Computed values

We ran PBEsol+SOC on AlFeRuMn in F-43m (remark: not the ground state) and found that its DOS within ~0.2 eV of E_F is 0.326 states/eV per atom, its highest spin moment of any atom is 2.370 Bohr magnetons and its largest absolute orbital contribution to an atom's magnetic moment is 0.015 Bohr magnetons.

When BaMg5Ga2 in Immm is calculated with PBEsol, the DOS within ~0.2 eV of E_F is 0.413 states/eV per atom.

We ran r2SCAN+rVV10 on Sn2PSe2 in R-3m (+1.6% uniaxial strain parallel to [11-20]) and found that its DOS within ~0.2 eV of E_F is 0.219 states/eV per atom.

We ran PBEsol on Pt3MgLiSi in R3m and found that its DOS within ~0.2 eV of E_F is 0.314 states/eV per atom.

We ran LDA on TaVCTe2 in P3m1 and found that its DOS within ~0.2 eV of E_F is 0.391 states/eV per atom.

When Au4CaP2 in Cmmm is calculated with r2SCAN, the DOS within ~0.2 eV of E_F is 0.197 states/eV per atom.

We ran HSE06 on Sc3As2Se in P-3m1 (on the lattice of Sc3As2S) and found that its DOS within ~0.2 eV of E_F is 0.219 states/eV per atom.

When NiAuPt4Co2 in P4mm is calculated with HSE06, the DOS within ~0.2 eV of E_F is 0.379 states/eV per atom, the spin polarization around the Fermi energy is -38.05 % and the highest spin moment of any atom is 2.408 Bohr magnetons.

We ran PBEsol on RhIr2Fe in I-4m2 and found that its DOS within ~0.2 eV of E_F is 1.079 states/eV per atom, its mean Fermi speed is 3.570 10⁵ m/s, its spin polarization around the Fermi energy is 3.45 %, its highest spin moment of any atom is 2.490 Bohr magnetons and its m_L (most magnetic element) is 0.105 Bohr magnetons.

When Al4CuCo3 in P4/mmm (+2.4% uniaxial strain parallel to [100]) is calculated with LDA (VWN), the DOS within ~0.2 eV of E_F is 0.442 states/eV per atom.

When MnAg2BaS4 in I222 ([001]–[100] shear strain: +2.25%) is calculated with HSE06, the DOS within ~0.2 eV of E_F is 0.209 states/eV per atom, the spin polarization around the Fermi energy is 69.28 % and the highest spin moment of any atom is 3.600 Bohr magnetons.

We ran r2SCAN on Zn4Sr3Si2 in C2/m ((001) biaxial strain, ε = +2.25%) and found that its DOS within ~0.2 eV of E_F is 0.432 states/eV per atom, its strain energy is 7.308 meV/atom and its average of the two in-plane principal stresses (tension taken as positive) is 2.248 GPa.

When Al4NiCoPt2 in P4mm is calculated with PBEsol, the DOS within ~0.2 eV of E_F is 0.515 states/eV per atom.

When Ag3Pt in P63/mmc (relaxed from P63/mmc) is calculated with HSE12+SOC, the DOS within ~0.2 eV of E_F is 0.249 states/eV per atom and the ΔE relative to I4/mmm is 138.6 meV/atom.

We ran AM05 on GaRu3C in Pm-3m (using the Co3GaC cell parameters) and found that its DOS within ~0.2 eV of E_F is 0.735 states/eV per atom.

When Sn4AlHg3 in Cmmm is calculated with MS-PBEl (remark: doubtful), the DOS within ~0.2 eV of E_F is 0.465 states/eV per atom.

When Pt5IrWTa in Amm2 (using the TaWIrCo5 cell parameters) is calculated with r2SCAN, the DOS within ~0.2 eV of E_F is 0.549 states/eV per atom, the Voigt–Reuss–Hill shear modulus is 252.3 GPa, the Young's modulus (Voigt–Reuss–Hill average) is 689.1 GPa, the Poisson's ratio (Voigt–Reuss–Hill average) is 0.365, the longitudinal sound velocity v_l (polycrystalline) is 6.716 km/s and the isotropic aggregate V_S is 3.092 km/s.

When beta-MoGe2 in I4/mmm (+2.4% biaxial strain in the (100) plane) is calculated with PBEsol, the DOS within ~0.2 eV of E_F is 0.298 states/eV per atom, the mean Fermi speed is 4.109 10⁵ m/s, the strain energy is 17.80 meV/atom and the average of the two in-plane principal stresses (tension taken as positive) is 7.845 GPa.

We ran r2SCAN-L on W2Ta in Fd-3m and found that its DOS within ~0.2 eV of E_F is 0.840 states/eV per atom.

We ran PBEsol on PdMo in Pmma ((100) biaxial strain, ε = +1.5%) and found that its DOS within ~0.2 eV of E_F is 0.828 states/eV per atom, its mean Fermi speed is 3.551 10⁵ m/s, its strain energy is 9.712 meV/atom and its average of the two in-plane principal stresses (tension taken as positive) is 6.914 GPa.

We ran rVV10 on Zr2SiC in P63/mmc and found that its DOS within ~0.2 eV of E_F is 0.373 states/eV per atom.

When PdNiSi in P4/nmm (on the lattice of PdNiGe) is calculated with PBEsol, the DOS within ~0.2 eV of E_F is 0.159 states/eV per atom.

We ran HSE12 on Hf3Te2 in I4/mmm (+2.4% biaxial strain parallel to (001), zero out-of-plane strain) and found that its DOS within ~0.2 eV of E_F is 0.297 states/eV per atom.

When Co2Ru2NbTi in Imm2 ((010) biaxial strain, ε = +2.25%) is calculated with MS-PBEl, the DOS within ~0.2 eV of E_F is 1.210 states/eV per atom.

When Zn2Rh4TiGe in P4/mmm ((001) biaxial strain, ε = -1%) is calculated with WC, the DOS within ~0.2 eV of E_F is 0.279 states/eV per atom.

We ran rev-vdW-DF2 on WV2S4Te2 in P3m1 (using the Ta2WS4Te2 cell parameters) and found that its DOS within ~0.2 eV of E_F is 0.608 states/eV per atom, its spin polarization around the Fermi energy is -46.46 % and its highest spin moment of any atom is 0.828 Bohr magnetons.

When Hf2Zr3N4 in P-3m1 is calculated with r2SCAN-L (remark: doubtful: the average over energy may be far from the value at the Fermi level itself, and can even change the other way), the DOS within ~0.2 eV of E_F is 0.406 states/eV per atom.

When Ni6VTa in Pmm2 ((010) biaxial strain, ε = +3.6%) is calculated with SOGGA, the DOS within ~0.2 eV of E_F is 0.765 states/eV per atom, the strain energy is 39.07 meV/atom and the average of the two in-plane principal stresses (tension taken as positive) is 14.89 GPa.

When Al3Cu2NiZrSc2 in Amm2 (+2.25% biaxial strain parallel to (100), zero out-of-plane strain) is calculated with r2SCAN+rVV10, the DOS within ~0.2 eV of E_F is 0.494 states/eV per atom, the strain energy is 12.25 meV/atom and the average of the two in-plane principal stresses (tension taken as positive) is 5.203 GPa.

We ran r2SCAN on Tl2CaSr2As4 in C2/m and found that its DOS within ~0.2 eV of E_F is 0.082 states/eV per atom.

When Al6YLu in P4/mmm is calculated with LDA (VWN), the DOS within ~0.2 eV of E_F is 0.343 states/eV per atom.

We ran TM on LaCoIn5 in P4/mmm (+2.25% shear strain between [100] and [001]) and found that its DOS within ~0.2 eV of E_F is 0.395 states/eV per atom.